With r²SCAN+rVV10, we obtain for a surface W atom (bonded to H and 10 W, and to C of the adsorbate; level with the adsorbate-free surface's top heavy atom; one of 2 alike) beside intact adsorbed C2H4 on bare W(110) slab (coverage 0.88 per nm²) a bond length d(W-H) of 2.01 Å, a minimum bond distance r_min(W–W) of 2.68 Å, a longest W–W bond of 3.19 Å and a W(surface)-C(adsorbate) bond distance of 2.34 Å.